{"formula": "Si8C7Ge", "sg": "F-43m", "case": "B-on-C substitution (site 2 of 2), 1 in every 28 substituted", "xc": "HSE06", "remark": "doubtful: it includes the strain energy of another functional's geometry", "substitutional energy [eV]": 1.08}
{"formula": "Zr4IrPt", "sg": "P4/mcc", "case": "neutral Pt interstitial, pure-element reservoirs, 24-atom supercell", "xc": "r2SCAN", "E_f [eV]": 0.38}
{"formula": "SrMo4W2S8", "sg": "P-1", "xc": "r2SCAN", "formation enthalpy [eV per atom]": -1.00}
{"formula": "Nb5CrCN5", "sg": "Pm", "case": "Sb substituting for Nb (site 5 of 5), 1 in 10", "xc": "r2SCAN", "remark": "not the ground state", "a [angstrom]": 4.425, "b lattice parameter [angstrom]": 4.431, "lattice parameter c [angstrom]": 7.059, "mean dopant–neighbour distance over the 6 closest atoms [angstrom]": 2.252, "relative change in mean atomic volume [%]": 3.039}
{"formula": "ScAuSnS2Se", "sg": "Cmcm", "case": "Cl substituting for Se, 1 in 6", "xc": "PBEsol", "remark": "doubtful", "substitutional energy [eV]": -0.67}
{"formula": "Mg4Sc5Au", "sg": "P4/mmm", "case": "Ag-on-Mg substitution (8-fold site), 1 in every 16 substituted", "xc": "r2SCAN", "substitutional energy [eV]": -0.30}
{"formula": "SrMoO4(001) surface", "sg": "P21/c", "case": "7.0 Å thick film", "xc": "HSE06", "average nearest-neighbor distance [angstrom]": 1.878, "slab thickness between the outermost nuclei [angstrom]": 6.458, "minimum nearest-neighbour distance [angstrom]": 1.728}
{"formula": "Sr3CoC3N3", "sg": "P63/m", "case": "(0001) surface, 5.3 Å film", "xc": "GAM", "remark": "doubtful: it includes the strain energy of another functional's geometry", "γ_surf [J/m2]": 0.54}
{"formula": "AlB2P2As", "sg": "I-4m2", "case": "(100) surface, 3.4 Å film", "xc": "MVS", "electron affinity (EA) [eV]": 3.70}
{"formula": "MgTaN2", "sg": "I41/amd", "case": "C-on-N substitution, 1 in every 16 substituted", "xc": "r2SCAN", "substitutional energy [eV]": 2.08}
{"formula": "Zr2CrN3", "sg": "Immm", "xc": "optPBE-vdW", "magnetization M [μB per atom]": 0.40}
{"formula": "HfTa2MoC3", "sg": "R3m", "case": "Nb-on-Ta substitution (site 1 of 2), 1 in every 8 substituted", "xc": "HSE06", "substitutional energy [eV]": 0.17}
{"formula": "Zr5Ag(101) surface", "sg": "P4/mmm", "case": "12.2 Å thick film", "xc": "HISS", "near-Fermi-level density of states (DOS, window half-width ≈ 0.2 eV) [states/eV per atom]": 0.786}
{"formula": "Nb4Co3Rh", "sg": "Fmm2", "xc": "PBEsol", "remark": "doubtful: the cell and its end members may not have kept one structure", "formation energy referenced to the Pmma phases of NbRh and NbCo [meV atom⁻¹]": 30.16}
{"formula": "SrZnCl4(001) surface", "sg": "I41/a", "case": "14.3 Å thick film", "xc": "optB86b-vdW", "electron affinity (EA) [eV]": 3.38}
{"formula": "tetragonal spinel ZnV2O4", "case": "Zr-on-vanadium substitution, 1 in every 8 substituted", "xc": "HSE06", "near-Fermi-level density of states (DOS, window half-width ≈ 0.4 eV) [states/eV per atom]": 0.057, "DOS spin polarization near EF [%]": 99.42, "total spin magnetic moment of the cell [μ_B]": 3, "largest local spin magnetic moment μ_spin [μ_B]": 1.787}
{"formula": "Ba2CaAg2S4", "sg": "C2/m", "case": "(010) surface, 8.1 Å film", "xc": "vdW-DF-C09", "E_vac − E_VBM [eV]": 3.66}
{"formula": "MgScPt(10-10) surface", "sg": "P-62m", "case": "6.1 Å thick film", "xc": "HSE06", "remark": "doubtful: it includes the strain energy of another functional's geometry", "γ_surf [J/m2]": 1.33}
{"formula": "In5Ga3Te4Se4", "sg": "Cm", "case": "2D sheet, 2 monolayers", "xc": "mBEEF", "remark": "doubtful", "E_vac − E_VBM [eV]": 5.44}
{"formula": "Ge4SSe3", "sg": "Cmc21", "case": "sheet, 1 layer", "xc": "LDA", "remark": "doubtful: it includes the strain energy of another functional's geometry", "formation enthalpy [eV per atom]": -0.14}
{"formula": "Pb5S2SeTe2", "sg": "Imm2", "xc": "HSE06", "calculated VBM–CBM gap [eV]": 0.78}
{"formula": "Sc2Se3", "sg": "P21/m", "xc": "r²SCAN+D3(BJ)-ATM", "mh* (harmonic average over directions) [mₑ]": 0.499}
{"formula": "Co7CuAg2", "sg": "Amm2", "xc": "optPBE-vdW", "remark": "doubtful: it includes the strain energy of another functional's geometry", "formation enthalpy [eV per atom]": 0.22}
{"formula": "MoCr3Rh4(100) surface", "sg": "I4/mmm", "case": "3.7 Å thick film", "xc": "LDA", "remark": "not the ground state", "near-Fermi-level density of states (DOS, window half-width ≈ 0.2 eV) [states/eV per atom]": 1.729, "largest local spin magnetic moment μ_spin [μ_B]": 2.713}
{"formula": "ZrSn2PtSe8", "sg": "C2", "case": "2D sheet, 1-layer-thick film", "xc": "rVV10", "mh* (harmonic average over directions) [mₑ]": 0.338}
{"formula": "Ca2Cu4SiGe", "sg": "P-3m1", "case": "Pd-on-Cu substitution (next to 3 Cu and 3 Si), 1 in every 16 substituted", "xc": "PBEsol", "near-Fermi-level density of states (DOS, window half-width ≈ 0.4 eV) [states/eV per atom]": 0.386}
{"formula": "CoPt2Ni3(11-20) surface", "sg": "P3m1", "case": "3.9 Å thick film", "xc": "HSE06", "near-Fermi-level density of states (DOS, window half-width ≈ 0.2 eV) [states/eV per atom]": 0.256, "DOS spin polarization near EF [%]": 16.15, "largest local spin magnetic moment μ_spin [μ_B]": 2.272}
{"formula": "Au3GaSn(010) surface", "sg": "P21/m", "case": "4.2 Å thick film", "xc": "HSE06", "remark": "doubtful: it includes the strain energy of another functional's geometry", "γ_surf [J/m2]": 0.60}
{"formula": "Ti2Bi(100) surface", "sg": "I4/mmm", "case": "10.2 Å thick film", "xc": "PET-MAD-S 1.6 (machine-learned potential)", "γ_surf [J/m2]": 1.37}
{"formula": "MgHf5Ir6(001) surface", "sg": "Immm", "case": "13.0 Å thick film", "xc": "HSE06", "remark": "doubtful: it includes the strain energy of another functional's geometry", "γ_surf [J/m2]": 2.20}
{"formula": "ZrPd5As", "sg": "P4/mmm", "case": "neutral As antisite on the Pd site (12-fold site), 28-atom supercell", "xc": "r2SCAN", "near-Fermi-level density of states (DOS, window half-width ≈ 0.4 eV) [states/eV per atom]": 0.430}
{"formula": "AgAlTe2", "sg": "P21/c", "xc": "HSE06", "theoretical density [g/cm3]": 5.326, "average nearest-neighbor distance [angstrom]": 2.672, "a [angstrom]": 8.395, "b lattice parameter [angstrom]": 8.399, "lattice parameter c [angstrom]": 7.565, "lattice parameter β (conventional cell) [°]": 114.2}